Computed values

Q: What does RPBE on r2SCAN+rVV10 geometries give for the short-circuited Rh/o-Hf0.5Zr0.5O2/Rh heterostructure (polar Pca2_1 phase, all layers (111)-oriented) (6 cation planes thick, ordered alloy, fcc Rh strained to fit the film, abrupt single-domain model, polarization counted from cubic fluorite, with 1/2 H added for each outermost cation at its top interface) (remark: not checked against measurements)?
A: The interface-averaged electron Schottky barrier in the up-polarized state minus that in the down-polarized state is -0.06 eV and the E_up − E_down per unit area is -0.07 J/m2.

Q: What does LDA on r2SCAN+rVV10 geometries give for the short-circuited TiN(111)/wz-Al0.67Sc0.33N(0001)/TiN(111) heterostructure with each electrode terminated by its Ti plane (8 cation planes thick, ordered alloy with zigzag chains of the rarer cation, rock-salt TiN strained to fit the film, abrupt single-domain model, with Hf in place of all the outermost cations at its top interface) (remark: not checked against measurements; the electrode is strained by up to 5.6%)?
A: The interface-averaged electron Schottky barrier in the up-polarized state minus that in the down-polarized state is -0.51 eV and the E_up − E_down per unit area is -0.81 J/m2.

Q: What does LDA on r2SCAN+rVV10 geometries give for a shorted capacitor of polar (Pca21) Hf0.5Zr0.5O2 (111) between Ir(111) electrodes (6 cation planes thick, ordered alloy, fcc Ir strained to fit the film, abrupt single-domain model, polarization counted from cubic fluorite, with 1/2 N added for each outermost cation at its top interface) (remark: not checked against measurements)?
A: The interface-averaged electron Schottky barrier in the up-polarized state minus that in the down-polarized state is -0.31 eV and the E_up − E_down per unit area is -0.16 J/m2.

Task: estimate the RPBE on r2SCAN+rVV10 geometries result for a polar Pca2_1 Hf0.5Zr0.5O2(001) slab between the (110) faces of two tungsten electrodes shorted together (8 cation layers thick, ordered cation sublattice, bcc W matched to the film's in-plane cell, single-domain model with abrupt interfaces, polarization taken relative to cubic fluorite, Ta-substituted first electrode plane at the top interface) (remark: not checked against measurements).
Answer: interface-averaged electron Schottky barrier in the up-polarized state minus that in the down-polarized state -0.20 eV and E_up − E_down per unit area 0.55 J/m2

Task: estimate the TASK on r2SCAN+rVV10 geometries result for a shorted capacitor of polar (Pca21) ZrO2 (001) between W(110) electrodes (8 cation planes thick, bcc W strained to fit the film, abrupt single-domain model, polarization counted from cubic fluorite, with 1/2 O added for each outermost cation at its top interface) (remark: not checked against measurements).
Answer: interface-averaged electron Schottky barrier in the up-polarized state minus that in the down-polarized state -0.35 eV

Q: What does PBEsol on r2SCAN+rVV10 geometries give for a polar Pca2_1 Hf0.5Zr0.5O2(001) slab between the (110) faces of two molybdenum electrodes shorted together (8 cation planes thick, ordered alloy, bcc Mo strained to fit the film, abrupt single-domain model, polarization counted from cubic fluorite, with Mg in place of all the outermost cations and 1 O removed for each outermost cation at its top interface) (remark: not checked against measurements)?
A: The interface-averaged electron Schottky barrier in the up-polarized state minus that in the down-polarized state is 0.07 eV and the E_up − E_down per unit area is -0.25 J/m2.

Q: What does PBEsol on r2SCAN+rVV10 geometries give for a short-circuited Mo(110)/wurtzite Al0.67Sc0.33N(0001)/Mo(110) capacitor (8 cation planes thick, ordered alloy with zigzag chains of the rarer cation, bcc Mo strained to fit the film, single domain, with Y in place of all the outermost cations at its top interface) (remark: not checked against measurements; an interface reacted; carriers spilled into the film in r2SCAN+rVV10, so barriers and fields reflect a pinned band edge, not the interface)?
A: The interface-averaged electron Schottky barrier in the up-polarized state minus that in the down-polarized state is 0.67 eV.

Q: What does RPBE on r2SCAN+rVV10 geometries give for an MFM capacitor at V = 0 (film: Pca21 Hf0.5Zr0.5O2 (001), both electrodes: TaN (111) with Ta termination) (8 cation planes thick, ordered alloy, rock-salt TaN strained to fit the film, abrupt single-domain model, polarization counted from cubic fluorite, with 1/2 O removed and 1/2 N added for each outermost cation at its top interface) (remark: not checked against measurements; an electrode reconstructed; a band edge is near the Fermi level in r2SCAN+rVV10, so carriers may spill into the film; electrons in the film probably pin an interface's barrier)?
A: The interface-averaged electron Schottky barrier in the up-polarized state minus that in the down-polarized state is -0.95 eV.

Q: What does PBEsol on r2SCAN+rVV10 geometries give for an MFM capacitor at V = 0 (film: Pca21 Hf0.5Zr0.5O2 (001), both electrodes: TiN (111) with Ti termination) (8 cation planes thick, ordered alloy, rock-salt TiN strained to fit the film, abrupt single-domain model, polarization counted from cubic fluorite, with W in place of the metal of the electrode's first plane at its top interface) (remark: not checked against measurements)?
A: The interface-averaged electron Schottky barrier in the up-polarized state minus that in the down-polarized state is 0.38 eV and the E_up − E_down per unit area is -1.29 J/m2.